Simulation summary

Crystal  Case  Theory  Remark  O 1s binding energy shift in the initial-state approximation, relative to the O mean in the pristine film [eV]  Initial-state O 1s core-level shift (CLS) from the same atom's binding energy in the pristine structure [eV]
amorphous InGaZnO4 (cooled at 270 K/ps)  O atom (bonded to 1 In and 2 Ga; 2.94 Å from the defect) at an O vacancy holding one H (charge +1; as H on metal; the missing O was bonded to 1 Ga and 3 Zn; nearest metals Ga at 1.8 Å, Zn at 2.1 Å, Zn at 2.3 Å, Zn at 2.8 Å and Zn at 2.9 Å)  DFT (r2SCAN)  not checked against measurements; a learned potential made the glass; without the cell's charged background, about 0.2 eV higher per unit of positive charge; with the core hole its sign may differ  0.01  0.04
amorphous In-Ga-Zn oxide (In:Ga:Zn = 1:2:1)  O atom (bonded to 2 In and 1 Ga; 3.90 Å from the defect) at interstitial H (charge -1; as a hydroxyl; nearest metals Ga at 2.3 Å, Zn at 2.3 Å, In at 2.6 Å, Ga at 2.8 Å and Ga at 3.0 Å)  DFT (r2SCAN)  not checked against measurements; a learned potential made the glass; it may ionize in a larger cell; metals trap two of the electrons, and in HSE06 such forms are almost never as stable as charge +1; without the cell's charged background, about 0.2 eV higher per unit of positive charge; with the core hole its sign may differ  0.11  0.23
amorphous multicomponent oxide with In, Ga and Zn cations in a mole ratio of 1:1:4  O atom (bonded to 2 Ga and 2 Zn; 3.98 Å from the defect) at interstitial H (charge -1; as a hydroxyl; nearest metals Zn at 2.5 Å, In at 2.5 Å, Zn at 2.6 Å, Zn at 2.6 Å and In at 2.7 Å)  DFT (r2SCAN)  not checked against measurements; a learned potential made the glass; it may ionize in a larger cell; metals trap two of the electrons, and in HSE06 such forms are almost never as stable as charge +1; includes a lasting rearrangement of the glass; without the cell's charged background, about 0.2 eV higher per unit of positive charge; with the core hole its sign may differ  0.12  -0.44
amorphous multicomponent oxide with In, Ga and Zn cations in a mole ratio of 5:1:3  O atom (neighbours Zn at 1.93 Å (which has 3 O), In at 2.07 Å (4 O), In at 2.10 Å (6 O); 2.83 Å from the defect) at an O vacancy holding one H (charge -1; as H on metal; the missing O was bonded to 3 In and 1 Zn; nearest metals In at 1.9 Å, Zn at 2.3 Å, In at 2.3 Å, In at 2.5 Å and In at 3.7 Å)  DFT (r2SCAN)  not checked against measurements; a learned potential made the glass; it may ionize in a larger cell; metals trap two of the electrons, and in HSE06 such forms are almost never as stable as charge +1; without the cell's charged background, about 0.2 eV higher per unit of positive charge; with the core hole its sign may differ  -0.61  -0.50
amorphous multicomponent oxide with In, Ga and Zn cations in a mole ratio of 4:2:3  O atom (neighbours In at 2.19 Å (which has 5 O), In at 2.20 Å (5 O), In at 2.27 Å (5 O), In at 2.35 Å (5 O); 2.73 Å from the defect) at an O vacancy holding one H (charge +1; as H on metal; the missing O was bonded to 1 In, 1 Ga and 1 Zn; nearest metals Ga at 2.0 Å, Zn at 2.0 Å, In at 2.2 Å, In at 3.2 Å and In at 3.3 Å)  DFT (r2SCAN)  not checked against measurements; a learned potential made the glass; includes a lasting rearrangement of the glass; without the cell's charged background, about 0.2 eV higher per unit of positive charge; with the core hole its sign may differ  0.60  0.97
amorphous In-Ga mixed oxide with a molar In-to-Ga ratio of 1:1  O atom (bonded to 1 In and 2 Ga; 2.98 Å from the defect) at an O vacancy (charge +2; the missing O was bonded to 1 In and 3 Ga; nearest metals In at 2.0 Å, Ga at 2.3 Å, Ga at 2.5 Å, Ga at 2.6 Å and Ga at 2.9 Å)  DFT (r2SCAN)  not checked against measurements; a learned potential made the glass; without the cell's charged background, about 0.2 eV higher per unit of positive charge; with the core hole its sign may differ  0.66  0.35
amorphous multicomponent oxide with In, Ga and Zn cations in a mole ratio of 5:1:6  O atom (bonded to 2 In and 2 Zn; 3.47 Å from the defect) at an O vacancy holding two H (charge +2; as one H on metal and a hydroxyl; the missing O was bonded to 1 In, 1 Ga and 1 Zn; nearest metals Zn at 1.7 Å, Ga at 2.0 Å, In at 2.8 Å, Zn at 3.3 Å and Zn at 3.3 Å)  DFT (r2SCAN)  not checked against measurements; a learned potential made the glass; without the cell's charged background, about 0.2 eV higher per unit of positive charge; with the core hole its sign may differ  -0.45  0.06
amorphous In-Ga-Zn oxide (In:Ga:Zn = 2:1:1)  O atom (bonded to 1 In and 2 Ga; 3.49 Å from the defect) at an O vacancy holding one H (charge +1; as H on metal; the missing O was bonded to 1 In and 2 Ga; nearest metals Ga at 1.8 Å, In at 2.0 Å, Ga at 2.7 Å, Zn at 3.2 Å and In at 3.3 Å)  DFT (r2SCAN)  not checked against measurements; a learned potential made the glass; without the cell's charged background, about 0.2 eV higher per unit of positive charge; with the core hole its sign may differ  0.13  -0.01
amorphous In-Zn oxide (In:Zn = 1:5)  O atom (bonded to 1 In and 3 Zn; 2.33 Å from the defect) at interstitial H (charge -1; as H on metal; nearest metals Zn at 1.6 Å, Zn at 1.7 Å, Zn at 2.7 Å, Zn at 2.8 Å and In at 2.8 Å)  DFT (r2SCAN)  not checked against measurements; a learned potential made the glass; usually not the lowest form at this charge; without the cell's charged background, about 0.2 eV higher per unit of positive charge; with the core hole its sign may differ  0.01  -0.57
amorphous multicomponent oxide with In, Ga and Zn cations in a mole ratio of 1:3:2  O atom (bonded to 2 Ga and 2 Zn; 3.20 Å from the defect) at an O vacancy (charge +2; the missing O was bonded to 1 In, 1 Ga and 1 Zn; nearest metals Zn at 2.4 Å, In at 2.5 Å, Ga at 2.8 Å, Zn at 3.1 Å and Zn at 3.3 Å)  DFT (r2SCAN)  not checked against measurements; a learned potential made the glass; without the cell's charged background, about 0.2 eV higher per unit of positive charge; with the core hole its sign may differ  0.34  -0.26
amorphous In-Ga mixed oxide with a molar In-to-Ga ratio of 1:5  O atom (bonded to 2 In and 2 Ga; 3.37 Å from the defect) at an O vacancy holding one H (charge -1; as H on metal; the missing O was bonded to 3 Ga; nearest metals Ga at 1.6 Å, In at 1.8 Å, Ga at 2.1 Å, Ga at 3.1 Å and Ga at 3.4 Å)  DFT (r2SCAN)  not checked against measurements; a learned potential made the glass; metals trap two of the electrons, and in HSE06 such forms are almost never as stable as charge +1; without the cell's charged background, about 0.2 eV higher per unit of positive charge; with the core hole its sign may differ  -0.24  -0.32
amorphous multicomponent oxide with In, Ga and Zn cations in a mole ratio of 1:3:6  O atom (bonded to 1 In, 1 Ga and 2 Zn; 3.08 Å from the defect) at interstitial H (charge -1; as a hydroxyl; nearest metals Zn at 2.4 Å, Zn at 2.7 Å, In at 2.7 Å, In at 2.7 Å and In at 2.8 Å)  DFT (r2SCAN)  not checked against measurements; a learned potential made the glass; metals trap two of the electrons, and in HSE06 such forms are almost never as stable as charge +1; includes a lasting rearrangement of the glass; without the cell's charged background, about 0.2 eV higher per unit of positive charge; with the core hole its sign may differ  -0.58  -0.21
am-Ga2O3  O atom (bonded to 3 Ga; 3.93 Å from the defect) at interstitial H (charge -1; as H on metal; nearest metals Ga at 1.7 Å, Ga at 1.8 Å, Ga at 2.6 Å, Ga at 3.2 Å and Ga at 3.4 Å)  DFT (r2SCAN)  not checked against measurements; a learned potential made the glass; usually not the lowest form at this charge; without the cell's charged background, about 0.2 eV higher per unit of positive charge; with the core hole its sign may differ  -0.55  -0.18